Computed values

crystal; symmetry; system; functional; surface energy per unit area [J m-2]
(SF6)(F2); C2/m; (20-3) surface plane; r²SCAN+rVV10; 0.09
indium(III) antimonide-IV; Cmcm; (021) surface plane; RPBE; 0.18